Computed values

Calculations on a Zn atom (bonded to 5 O; to 4 O without the defect; 3.95 Å from the defect) at an O vacancy holding one H (charge -1; as H on metal; the missing O was bonded to 3 In and 1 Ga; nearest metals Ga at 2.0 Å, In at 2.2 Å, In at 2.3 Å, In at 2.7 Å and In at 3.0 Å) in InGaZnO4 (amorphous, low density, 5.53 g/cm³) with LAK on r2SCAN geometries (remark: such values missed their lab check; a learned potential made the glass; metals trap two of the electrons, and in HSE06 such forms are almost never as stable as charge +1; the sign means little, as η is near 1) yield a C_Q(⁶⁷Zn) of 24.5 MHz. With r2SCAN+rVV10, we obtain for a single Rh adatom on a pseudomorphic Rh monolayer on Ru(0001) (remark: not checked against measurements; the added element's arrangement is assumed) an Ed (hopping, easiest direction) of 0.143 eV. With B2GP-PLYP-D3(BJ)//ωB97X-D3(BJ), we obtain for the dissociative (e,2e) reaction of gas-phase OF2 leading to neutral OF and the F⁺ ion (remark: not checked against measurements) a thermochemical threshold at 0 K of 18.84 eV. Calculations on the SnS-type SnSe monolayer (under +4% uniaxial strain along the zigzag direction, armchair lattice constant fixed, relaxed from a polar initial structure) with PBEsol (remark: not checked against measurements; the polar form is unstable; another form is lower than the polar one) yield a calculated VBM–CBM gap of 0.55 eV. With a collision-limit estimate on PBE0-D3(BJ), we obtain for the gas-phase reaction RuBr2 → RuBr + Br (remark: not checked against measurements; spin-orbit coupling is treated only roughly) a log10 of an upper bound on the high-pressure rate constant in s⁻¹ at 200 °C of -21.3, a log10 of an upper bound on the high-pressure rate constant in s⁻¹ at 300 °C of -14.7 and a log10 of an upper bound on the high-pressure rate constant in s⁻¹ at 400 °C of -10.0. With transition-state theory on rev-vdW-DF2//r2SCAN+rVV10, we obtain for the reaction Ru(tmm)(CO)3 → Ru(tmm)(CO)2* + CO* (Ru(tmm)(CO)3 = tricarbonyl(trimethylenemethane)ruthenium) at a full inhibitor layer of aniline (bound by aniline → C6H6N* + H*; 2.7 per nm²) on clean NiSi(010) (Pnma setting, b the shortest axis) (in-plane cell area 1.13 nm², pressure of the gas 10 Pa) (remark: not checked against measurements; from a constrained structure, not a true saddle; the product can fall back, so it assumes a further step that takes 1 s; the slab has a lower form; with estimated vibrations) a log10 of the net turnover frequency in s⁻¹ at 150 °C, neglecting competing reactions of -21.0, a log10 of the net turnover frequency in s⁻¹ at 250 °C, neglecting competing reactions of -20.0 and a log10 of the net turnover frequency in s⁻¹ at 350 °C, neglecting competing reactions of -19.3. Calculations on P substituting for Si (PSi) in sinoite (disilicon dinitride oxide) (charge 0, spin 1/2, about C1 symmetry, nucleus: O with 2 Si at 1.61 Å, 3.82 Å from the atom with the most spin) with r2SCAN on HSE06 geometries (remark: this charge is never the stable one) yield a ¹⁷O nuclear quadrupole coupling e²Qq/h of -4.96 MHz and a net spin within the atom's Voronoi cell of 0.007 electrons. Calculations on the reaction RuO4 → RuO4* (between the inhibitors) at a full inhibitor layer of butanoic acid (bound by nPrCOOH → C4H7O2* + ½ H2; 6.1 per nm²), less one molecule per cell, on clean Cu(111) surface (slab cell with a surface area of 1.48 nm²) with r2SCAN+rVV10 (remark: not checked against measurements; the adsorbed precursor is ionized, so this holds only at about one per cell; the inhibitors move aside, over an unknown barrier; the top may be a constrained point on the way into the layer) yield an activation energy from the adsorbed state of 0.17 eV. With harmonic transition-state theory on RPBE//rev-vdW-DF2, we obtain for the reaction MoO(acac)2(OH)* → MoO2(acac)2* + H* on Mo(110) (acac: acetylacetonate) (remark: the program warned about an electronic state; a lower minimum than the products' lies just after the saddle) a log10(k_rev/s⁻¹) at 300 °C, per site at unit coverages of -7.7. Calculations on gaseous MnI(CO)4⁺ (sextet, cation of: tetracarbonyliodomanganese) with PBE0-D3(BJ)//ωB97X-D3(BJ) (remark: a ground state's spin is unsure) yield an electronic spin-state splitting E_quartet − E_sextet of 0.02 eV. With PBEsol, we obtain for anti-site disordering in TiSi2 (titanium disilicide) in Fddd, orthorhombic (long-range order parameter S = 0.51, with 1 fully ordered and 0 fully disordered) (remark: the lattice partly rebuilt itself on relaxing; a cell changed shape, which a film might not allow; not fully relaxed) a shortest Ti–Ti distance of 2.55 Å, a d_min(Ti–Si) of 2.42 Å and a shortest Si–Si distance of 2.27 Å. Calculations on a surface Si atom (bonded to 3 O, and to O of the adsorbate; 1.1 Å below the adsorbate-free surface's top heavy atom) beside reacted CF3COOH (split into C2F3O2 (on Si) and H (on O)) on surface of dried amorphous SiO2, with exposed Si atoms under strain and 1.4 free OH per square nanometre (surface coverage 0.69 nm⁻²) with r2SCAN on r2SCAN+rVV10 geometries (remark: one small patch, and a learned potential made the glass; the surface is metastable, as it has a lower form; other products may be lower) yield an atoms-in-molecules (AIM) charge on Si in the ground state of 3.22 e and a net Bader charge of the core-ionized silicon atom, core-hole charge included of 3.45 e. With optB88-vdW//rev-vdW-DF2, we obtain for the formation of MoO2(NH2)* and H* from MoO2(NH3)* on the Mo/N-terminated β-Mo2N(001) slab (remark: the same calculation in rev-vdW-DF2 missed its lab check) a reaction barrier measured from the adsorbed reactant of 1.31 eV. With r²SCAN, we obtain for an O atom (bonded to 1 In and 3 Zn; 2.82 Å from the defect) at interstitial H (charge +1; as a hydroxyl; nearest metals In at 2.6 Å, In at 2.7 Å, Zn at 2.7 Å, Zn at 2.8 Å and Zn at 3.0 Å) in amorphous In-Ga-Zn-O (In:Ga:Zn = 2:1:2) (remark: not checked against measurements; a learned potential made the glass; without the cell's charged background, about 0.2 eV higher per unit of positive charge; with the core hole its sign may differ) an initial-state O 1s binding energy relative to the average for oxygen in the defect-free film of -0.12 eV and an initial-state ΔBE(O 1s) vs. the same atom without the defect of -0.03 eV. With r2SCAN+rVV10, we obtain for polar orthorhombic (Pca21) ZrO2 with Gd on 12.5% of the cation sites and compensating vacancies on 3.12% of the O sites (zero stress, single Zr28Gd4O62 SQS, single domain, axis 1 ∥ long axis, axis 3 ∥ P (fluorite reference)) (remark: not checked against measurements; a more distorted form of the stress-free polar phase is lower) a piezoelectric modulus d33 of -2.4 pm/V, a piezoelectric modulus d31 of 1.8 pm/V, a piezoelectric modulus d32 of -3.1 pm/V, a piezoelectric modulus d15 of 0.6 pm/V, a piezoelectric modulus d24 of 12.1 pm/V and a piezoelectric strain coefficient d33,f of a laterally clamped film, along c of -2.98 pm/V. With r2SCAN+rVV10, we obtain for the TiN(100) surface carrying 8.4 adsorbed oxygen atoms per nm², with no adsorbates beforehand (A = 0.71 nm² per surface cell) (remark: a rebuilt layer, which a real surface needn't reach; from a provisional projection; the slab may be too thin) a ⟨ICOHP⟩ of intact Ti–N back bonds, before modification, surface Ti sites taking up 2 added O of -3.39 eV and a mean ICOHP of the intact Ti–N back bonds after modification, for surface Ti bonded to 2 added O of -4.98 eV.